{"compound": "Fe-Co-Cu compound Fe2Co3Cu3", "space_group": "P-4m2", "method": "EAM (force field)", "GH [GPa]": 49.84, "E_VRH [GPa]": 132.4, "stiffness matrix element C11 [GPa]": 156.6, "stiffness matrix element C12 [GPa]": 113.1, "stiffness matrix element C13 [GPa]": 115.7, "stiffness matrix element C33 [GPa]": 154.4}
{"compound": "rhombohedral BaTiO3", "space_group": "R3m", "system": "+1.5% uniaxial strain along [0001]", "method": "revPBE", "directionally averaged hole effective mass (harmonic mean) [m₀]": 1.209}
{"compound": "Cd2Zn8S8TeSe", "space_group": "Pm", "system": "+0.75% uniaxial strain along [100]", "method": "DFT (PBEsol)", "directionally averaged hole effective mass (harmonic mean) [m₀]": 0.308, "strain energy per atom [meV/atom]": 0.214, "uniaxial stress (tension positive) [GPa]": 0.562}
{"compound": "HgPtAs (mercury platinum arsenide)", "space_group": "P4/nmm", "system": "at p = 1.5 GPa", "method": "DFT (PBE)", "mean atomic volume [Å^3/atom]": 19.2}
{"compound": "Mn-Fe-Co compound MnFeCo6", "space_group": "Fm-3m", "method": "MEAM (force field)", "lowest Γ-point phonon frequency excluding acoustic modes (imaginary reported as negative) [cm⁻¹]": 121.4}
{"compound": "Hf3Nb2Cr3N8", "space_group": "Pm", "system": "+3% biaxial strain in the (100) plane", "method": "DFT (PBEsol)", "longest Cr–neighbour distance in the first coordination sphere [Å]": 2.192, "ε⊥ (normal to the (100) plane) [%]": -1.982}
{"compound": "ScInN2", "space_group": "Pmm2", "method": "SCAN", "remark": "doubtful", "directionally averaged hole effective mass (harmonic mean) [m₀]": 0.777}
{"compound": "Sm", "space_group": "P63/mmc", "method": "DFT (PBE)", "magnetization M [μ_B/atom]": 6.65}